scalar-relativistic r2SCAN run on isolated neutral Au–Bi atom pair, lowest electronic state found, classical scattering by the repulsive part of the potential, Bi striking Au at rest, by laboratory energy (remark: not checked against measurements) finished: cross-section for nuclear stopping at an energy of 206 eV = 642 eV Å², cross-section for nuclear stopping at an energy of 618 eV = 1300 eV Å², cross-section for nuclear stopping at an energy of 2061 eV = 2550 eV Å², cross-section for nuclear stopping at an energy of 6183 eV = 4400 eV Å²
ωB97M-V//ωB97X-D3(BJ) run on gaseous Rh(PF3)3, name: tris(trifluorophosphine)rhodium finished: Rh 4d weight in the excess-electron MO of the relaxed anion = 54 %, P 3p weight in the excess-electron MO of the relaxed anion = 19 %, P 3s weight in the excess-electron MO of the relaxed anion = 13 %, F 2p weight in the excess-electron MO of the relaxed anion = 8 %, fraction of the relaxed anion's excess-electron orbital outside the occupied free-atom shells = 6 %, r_rms of the extra electron's orbital in the relaxed anion = 1.7 Å
transition-state theory on rev-vdW-DF2//r2SCAN+rVV10 (no better than guessing on published processes) run on clean TiN(100) vs. a-SiO2 with 4.1 OH/nm², initial uptake of tricarbonyl(trimethylenemethane)ruthenium after the inhibitor aniline (100 Pa; a full layer wherever it stays), precursor at 10 Pa (remark: this method missed its lab check on sticking probabilities; first steps on ideal surfaces, not a film's selectivity; one patch of a glass that a learned potential made; the reference surface relaxed to a lower form; the slab has a lower form; this approach missed its lab check on selectivity; uptake on TiN(100) is rough) finished: log₁₀ of the uptake-rate ratio of TiN(100) to SiO2 at 150 °C = -53.3
r2SCAN+rVV10 run on calcium- and silicon-codoped wurtzite AlN, with 16.7% and 16.7% of cation sites occupied, respectively, (0001) film at -3% biaxial strain, one quasi-random Al32Ca8Si8N48 cell, single domain (remark: not checked against measurements; functionals disagree widely) finished: piezoelectric tensor element e33 = 0.47 C m⁻²
HSE06 run on O vacancy with added S near the amorphous HfO2/amorphous In3GaZn2O8 interface, 0.5 Å into the amorphous In3GaZn2O8 from interface 1 (remark: one site in one model; this method missed its lab check) finished: isotropic 33S hyperfine splitting constant of the atom bearing the most spin density, in the +3 charge state = 51.3 MHz
PBEsol ΔSCF on r2SCAN geometries run on 2H-molybdenum disulfide, hydrogen-fluorine pair (H(i)–F(S)), 2H polytype, at the measured lattice, charge 0, atom: F with 2 Mo at 2.16 Å and 2 S at 2.68 Å, part of the defect (remark: such values missed their lab check, which had only other elements) finished: ΔE_B(F 1s) relative to F_S (q = -1) = 0.67 eV
r2SCAN run on amorphous InZnO_x (In/Zn = 1/5), In atom (bonded to 5 O; 3.78 Å from the defect) at an O vacancy (charge 0; the missing O was bonded to 4 Zn; nearest metals Zn at 1.7 Å, Zn at 1.9 Å, Zn at 2.1 Å, Zn at 2.8 Å and Zn at 2.9 Å) (remark: not checked against measurements; a learned potential made the glass; it may ionize in a larger cell; with the core hole its sign may differ) finished: initial-state ΔBE(In 1s) vs. the In mean in the defect-free film = -0.03 eV, In 1s binding energy shift without final-state effects, relative to the same atom in the absence of the defect = 0.01 eV
ωB97M(2)//PBE0-D3(BJ) run on gas-phase reaction AlH2Br → AlH + HBr (remark: not checked against measurements) finished: one-step enthalpic barrier at 298 K = 289.1 kJ/mol
ωB97M-V//r2SCAN+rVV10 run on β-ZrF4(100) with one added ZrF4 unit, reaction Zr* + 4 F* + 2 PMe3(g) → ZrF4(PMe3)2(g) at the added Zr atom (originally bonded to 6 F), 1.54 nm² cell (remark: not checked against measurements) finished: overall energy of reaction per atom etched = 0.47 eV
ωB97M-V//ωB97X-D3(BJ) run on gas-phase dissociative ionization e⁻ + Me2NNH2 → NMe2⁺ + NH2 + 2 e⁻, parent molecule: 1,1-dimethylhydrazine (remark: a ground state's spin is unsure; the ion is taken intact, though it has a lower isomer) finished: reaction threshold energy from thermochemistry at 0 K = 11.41 eV
RPBE//rev-vdW-DF2 run on Ti(N(CH3)2)Cp adsorbed on Si-terminated C54-TiSi2(111) (remark: the same calculation in rev-vdW-DF2 missed its lab check) finished: formation energy relative to Ti(s), CH4(g), NH3(g) and H2(g) = 7.09 eV
transition-state theory with Eckart tunneling on ωB97M-V//ωB97X-D3(BJ) run on gas-phase abstraction Ru(EtCp)(dmpd) + CH3 → Ru(cyclo[C(CH2CH2)CHCHCHCH])(dmpd) + CH4, dmpd: 2,4-dimethylpentadienyl (remark: not checked against measurements) finished: log₁₀[k_∞(100 °C)/(cm³ molec⁻¹ s⁻¹)] = -20.6, log₁₀[k_∞(200 °C)/(cm³ molec⁻¹ s⁻¹)] = -19.2, log₁₀[k_∞(300 °C)/(cm³ molec⁻¹ s⁻¹)] = -18.2, log₁₀[k_∞(400 °C)/(cm³ molec⁻¹ s⁻¹)] = -17.5